First-principles data

According to rev-vdW-DF2, Bi₄TeS₅ [Pmn2₁] has a formation energy referenced to the Pnma phases of Bi₂S₃ and Bi₂Te₃ of 26.59 meV/atom.